DFT-r2SCAN gives the (310) surface of Hf3ZrN4 (Pm-3m) a surface energy of 2.17 J/m².
DFT-r2SCAN gives CoNiGa8 intermetallic (P4/mmm, tetragonal) a formation energy of -0.10 eV per atom.